Relaxed structures from a DFT study of the etch step (*Si)2(*SiI)SiI + H(g) → Si-H-Si, with the radical bridging the two atoms whose bond has parted (H• breaking the Si-Si back bond) on Si(100)-(2×1), with one I on each dimer atom

They can include metastable forms, forms that only their symmetry keeps from distorting, and reference structures, such as a clean host or a free molecule. Many lattices were held, and may come from another functional. Learned potentials proposed many of the starting structures, and made any amorphous part.

A slab (17 H, 8 I and 56 Si atoms, net moment 1 μB), relaxed in r2SCAN+rVV10 with the first 32 atoms held:
81
Lattice="10.8715 0 0 0 10.8715 0 0 0 25" pbc="T T F"
H 0.806 0.806 6.005
H 6.239 0.804 6
H 1.912 1.912 6.005
H 7.35 1.914 6
H 3.524 3.524 6.005
H 8.957 3.522 6
H 4.63 4.63 6.005
H 10.068 4.632 6
H 0.804 6.239 6
H 6.242 6.242 6.005
H 7.348 7.348 6.005
H 1.914 7.35 6
H 3.522 8.957 6
H 8.959 8.959 6.005
H 4.632 10.068 6
H 10.066 10.066 6.005
Si 0 0 6.928
Si 5.436 0 6.928
Si 2.718 2.718 6.928
Si 8.154 2.718 6.928
Si 0 5.436 6.928
Si 5.436 5.436 6.928
Si 2.718 8.154 6.928
Si 8.154 8.154 6.928
Si 4.077 1.359 8.287
Si 9.513 1.359 8.287
Si 1.359 4.077 8.287
Si 6.795 4.077 8.287
Si 4.077 6.795 8.287
Si 9.513 6.795 8.287
Si 1.359 9.513 8.287
Si 6.795 9.513 8.287
Si 8.127 0.026 9.646
Si 5.463 2.691 9.641
Si 10.849 2.738 9.64
Si 8.175 5.411 9.643
Si 2.7 5.454 9.641
Si 0.012 8.142 9.641
Si 5.415 8.177 9.64
Si 2.743 10.851 9.643
Si 1.361 1.363 10.917
Si 4.086 4.068 10.915
Si 6.793 6.796 10.916
Si 9.503 9.523 10.931
Si 6.794 1.36 11.093
Si 9.498 4.058 11.078
Si 1.354 6.801 11.057
Si 4.097 9.528 11.078
Si 10.862 0.025 12.243
Si 2.733 2.714 12.235
Si 5.442 5.424 12.233
Si 8.13 8.165 12.246
Si 10.858 5.434 12.435
Si 2.72 8.168 12.435
Si 5.447 0.01 12.513
Si 8.144 2.708 12.512
Si 1.419 4.026 13.669
Si 4.126 6.733 13.667
Si 9.429 6.845 13.679
Si 1.306 9.595 13.677
Si 9.572 1.277 13.777
Si 4.006 1.437 13.756
Si 6.714 4.147 13.756
Si 6.874 9.451 13.78
Si 2.189 0.514 14.933
Si 0.518 2.255 14.908
Si 4.868 3.286 14.947
Si 3.18 4.973 14.873
Si 7.642 5.962 14.939
Si 5.897 7.63 14.909
Si 10.452 8.573 14.87
Si 8.732 10.291 14.994
I 0.619 7.572 16.87
I 0.216 3.08 17.193
I 5.066 7.918 17.195
I 2.614 0.034 17.29
I 5.332 2.866 17.33
I 8.161 5.597 17.3
I 8.276 10.735 17.362
I 2.798 5.406 19.654
H 1.81 5.942 20.816

A slab (17 H, 8 I and 56 Si atoms, net moment 1 μB), relaxed in r2SCAN+rVV10 with the first 32 atoms held:
81
Lattice="10.8715 0 0 0 10.8715 0 0 0 25" pbc="T T F"
H 0.806 0.806 6.005
H 6.239 0.804 6
H 1.912 1.912 6.005
H 7.35 1.914 6
H 3.524 3.524 6.005
H 8.957 3.522 6
H 4.63 4.63 6.005
H 10.068 4.632 6
H 0.804 6.239 6
H 6.242 6.242 6.005
H 7.348 7.348 6.005
H 1.914 7.35 6
H 3.522 8.957 6
H 8.959 8.959 6.005
H 4.632 10.068 6
H 10.066 10.066 6.005
Si 0 0 6.928
Si 5.436 0 6.928
Si 2.718 2.718 6.928
Si 8.154 2.718 6.928
Si 0 5.436 6.928
Si 5.436 5.436 6.928
Si 2.718 8.154 6.928
Si 8.154 8.154 6.928
Si 4.077 1.359 8.287
Si 9.513 1.359 8.287
Si 1.359 4.077 8.287
Si 6.795 4.077 8.287
Si 4.077 6.795 8.287
Si 9.513 6.795 8.287
Si 1.359 9.513 8.287
Si 6.795 9.513 8.287
Si 8.132 0.021 9.629
Si 10.85 2.737 9.643
Si 8.172 5.414 9.632
Si 2.705 5.451 9.622
Si 0.025 8.132 9.645
Si 5.412 8.176 9.647
Si 2.74 10.858 9.647
Si 5.451 2.695 9.666
Si 1.361 1.37 10.94
Si 4.048 4.087 10.945
Si 6.795 6.785 10.918
Si 9.502 9.518 10.912
Si 1.391 6.783 11.048
Si 6.815 1.344 11.082
Si 9.504 4.076 11.06
Si 4.072 9.519 11.081
Si 5.438 5.43 12.246
Si 8.145 8.157 12.229
Si 0.004 10.859 12.232
Si 2.686 2.742 12.288
Si 0.02 5.431 12.408
Si 8.178 2.703 12.48
Si 2.743 8.122 12.47
Si 5.442 10.869 12.475
Si 9.624 1.288 13.736
Si 4.032 1.45 13.715
Si 6.713 4.098 13.704
Si 9.485 6.868 13.66
Si 6.841 9.413 13.734
Si 1.277 9.516 13.682
Si 4.19 6.736 13.756
Si 1.245 4.109 14
Si 2.314 0.364 14.842
Si 7.741 5.857 14.826
Si 3.221 4.972 14.932
Si 10.328 8.672 14.948
Si 8.632 10.383 14.865
Si 0.616 2.023 15.022
Si 4.902 3.253 14.989
Si 6.047 7.564 14.999
H 0.327 4.71 15.089
I 8.665 4.883 16.881
I 3.281 10.27 16.868
I 7.844 0.355 17.015
I 2.534 5.801 17.134
I 5.164 2.94 17.409
I 10.596 8.392 17.369
I 0.456 2.257 17.467
I 5.961 7.755 17.454

A slab (17 H, 8 I and 56 Si atoms, net moment 1 μB), relaxed in r2SCAN+rVV10 with the first 32 atoms held:
81
Lattice="10.8715 0 0 0 10.8715 0 0 0 25" pbc="T T F"
H 0.806 0.806 6.005
H 6.239 0.804 6
H 1.912 1.912 6.005
H 7.35 1.914 6
H 3.524 3.524 6.005
H 8.957 3.522 6
H 4.63 4.63 6.005
H 10.068 4.632 6
H 0.804 6.239 6
H 6.242 6.242 6.005
H 7.348 7.348 6.005
H 1.914 7.35 6
H 3.522 8.957 6
H 8.959 8.959 6.005
H 4.632 10.068 6
H 10.066 10.066 6.005
Si 0 0 6.928
Si 5.436 0 6.928
Si 2.718 2.718 6.928
Si 8.154 2.718 6.928
Si 0 5.436 6.928
Si 5.436 5.436 6.928
Si 2.718 8.154 6.928
Si 8.154 8.154 6.928
Si 4.077 1.359 8.287
Si 9.513 1.359 8.287
Si 1.359 4.077 8.287
Si 6.795 4.077 8.287
Si 4.077 6.795 8.287
Si 9.513 6.795 8.287
Si 1.359 9.513 8.287
Si 6.795 9.513 8.287
Si 5.46 2.7 9.636
Si 10.856 2.736 9.629
Si 8.152 5.42 9.638
Si 2.7 5.459 9.648
Si 0.028 8.134 9.631
Si 5.414 8.178 9.642
Si 8.131 0.025 9.65
Si 2.748 10.834 9.656
Si 1.372 1.372 10.915
Si 4.109 4.094 10.921
Si 6.783 6.81 10.935
Si 9.536 9.518 10.911
Si 9.487 4.051 11.035
Si 6.782 1.369 11.083
Si 1.359 6.808 11.073
Si 4.096 9.493 11.11
Si 0.015 0.014 12.236
Si 2.753 2.728 12.219
Si 8.164 8.178 12.227
Si 5.445 5.441 12.278
Si 10.806 5.445 12.384
Si 5.44 0.021 12.508
Si 8.162 2.703 12.481
Si 2.733 8.123 12.512
Si 1.235 3.9 13.508
Si 9.529 1.217 13.743
Si 6.782 4.166 13.732
Si 9.427 6.841 13.686
Si 6.912 9.48 13.732
Si 1.339 9.614 13.701
Si 3.994 1.453 13.756
Si 4.152 6.693 13.801
Si 0.414 2.224 14.849
Si 10.478 8.563 14.832
Si 5.072 3.161 14.948
H 2.152 4.572 14.886
Si 5.938 7.718 14.863
Si 2.159 0.575 14.974
Si 7.626 6.007 14.978
Si 8.761 10.243 15.012
Si 3.602 4.993 15.406
I 0.678 7.561 16.81
I 6.108 2.122 16.905
I 10.685 3.271 16.976
I 5.158 8.724 16.953
I 2.411 0.356 17.409
I 7.905 5.806 17.41
I 8.748 10.477 17.468
I 3.616 5.244 17.852

A slab (17 H, 8 I and 56 Si atoms, net moment 1 μB), relaxed in r2SCAN+rVV10 with the first 32 atoms held:
81
Lattice="10.8715 0 0 0 10.8715 0 0 0 25" pbc="T T F"
H 0.806 0.806 6.005
H 6.239 0.804 6
H 1.912 1.912 6.005
H 7.35 1.914 6
H 3.524 3.524 6.005
H 8.957 3.522 6
H 4.63 4.63 6.005
H 10.068 4.632 6
H 0.804 6.239 6
H 6.242 6.242 6.005
H 7.348 7.348 6.005
H 1.914 7.35 6
H 3.522 8.957 6
H 8.959 8.959 6.005
H 4.632 10.068 6
H 10.066 10.066 6.005
Si 0 0 6.928
Si 5.436 0 6.928
Si 2.718 2.718 6.928
Si 8.154 2.718 6.928
Si 0 5.436 6.928
Si 5.436 5.436 6.928
Si 2.718 8.154 6.928
Si 8.154 8.154 6.928
Si 4.077 1.359 8.287
Si 9.513 1.359 8.287
Si 1.359 4.077 8.287
Si 6.795 4.077 8.287
Si 4.077 6.795 8.287
Si 9.513 6.795 8.287
Si 1.359 9.513 8.287
Si 6.795 9.513 8.287
Si 8.13 0.023 9.633
Si 10.855 2.739 9.646
Si 8.156 5.423 9.623
Si 2.701 5.455 9.63
Si 2.745 10.844 9.634
Si 5.457 2.702 9.656
Si 0.029 8.126 9.651
Si 5.413 8.177 9.657
Si 1.384 1.36 10.915
Si 4.081 4.108 10.931
Si 6.798 6.791 10.932
Si 9.513 9.525 10.909
Si 9.481 4.081 11.039
Si 6.803 1.349 11.08
Si 1.381 6.774 11.078
Si 4.071 9.524 11.091
Si 0.014 0.006 12.22
Si 2.734 2.73 12.234
Si 8.156 8.172 12.229
Si 5.444 5.438 12.273
Si 10.821 5.434 12.416
Si 5.432 0.02 12.493
Si 8.17 2.71 12.465
Si 2.727 8.139 12.488
Si 1.137 3.781 13.559
Si 9.609 1.295 13.709
Si 4.031 1.486 13.745
Si 6.734 4.107 13.721
Si 9.478 6.894 13.69
Si 6.86 9.446 13.723
Si 1.273 9.551 13.691
Si 4.252 6.822 13.762
H 2.15 4.704 14.502
Si 2.268 0.432 14.844
Si 7.735 5.881 14.841
Si 8.64 10.403 14.849
Si 0.527 2.073 15.019
Si 6.092 7.626 14.995
Si 10.333 8.7 14.954
Si 4.972 3.25 15.051
Si 3.544 5.146 15.168
I 8.63 4.924 16.909
I 3.185 10.329 16.896
I 7.944 0.446 17.003
I 2.666 5.903 17.295
I 6.014 7.912 17.44
I 10.591 8.386 17.373
I 0.531 2.464 17.456
I 5.174 2.87 17.473
